{"compound": "TiPbCSn", "space_group": "No. 156", "system": "under 2 GPa pressure", "method": "PBEsol", "volume [Å³/atom]": 19.9}
{"compound": "NiPt", "space_group": "No. 166", "system": "-1% (0001) biaxial strain", "experiment": "unstrained NiPt (disordered, Fm-3m): saturation moment per atom = 0.25 μB (disordered, vibrating sample magnetometer)", "method": "PBE", "net magnetic moment [μB/atom]": 0.48}
{"compound": "HfZrNi2Si4", "space_group": "No. 6", "system": "-0.75% (001) biaxial strain", "method": "PBEsol", "density of states within about 0.2 eV of the Fermi level [states/eV per atom]": 0.268, "energy relative to the unstrained cell [meV/atom]": 1.343, "mean in-plane stress, positive in tension [GPa]": -1.978}
{"compound": "Mg3P2", "space_group": "Pn-3m", "system": "-0.75% biaxial strain in the (111) plane", "method": "PBE", "lowest optical phonon at the zone centre (negative if imaginary) [cm⁻¹]": -33.66}
{"compound": "AlB4Sb5", "space_group": "No. 160", "method": "PET-MAD-S 1.6 (machine-learned potential)", "lowest optical phonon at the zone centre (negative if imaginary) [cm⁻¹]": 48.24}
{"compound": "CoSc2SnO6", "space_group": "No. 187", "method": "PBEsol", "density of states within about 0.2 eV of the Fermi level [states/eV per atom]": 0.238, "spin polarisation near the Fermi level [%]": -50.79, "largest spin moment on one atom [μB]": 2.644}
{"compound": "Sr2HfSnO6", "space_group": "P4/mmm", "method": "MACE-MPA-0+D3(BJ) (machine-learned potential)", "volume [Å³/atom]": 13.8}
{"compound": "WMoSe4", "system": "sheet", "method": "HSEsol", "remark": "doubtful: the step to a band edge, which was taken from another method's bands, may not hold here", "electron affinity [eV]": 5.20}
{"compound": "In2GaN3", "space_group": "No. 156", "method": "r2SCAN", "formation energy [eV/atom]": -0.20}
{"compound": "AuCdSn2", "space_group": "P-6m2", "system": "P-6m2 order with 75% unlike pairs", "method": "PET-OMAD-S (machine-learned potential)", "formation energy [eV/atom]": -0.09}
{"compound": "CuBiPI", "space_group": "No. 160", "method": "LDA", "remark": "without LO-TO splitting", "highest zone-center phonon frequency [cm-1]": 290}
{"compound": "InNbS3", "system": "sheet, +1.5% biaxial strain in its plane", "method": "LDA", "mean distance to the nearest neighbour [Å]": 2.387, "height between the outermost atoms [Å]": 6.130, "shortest distance from In to its first shell of neighbours [Å]": 2.497, "longest distance from In to its first shell of neighbours [Å]": 2.746}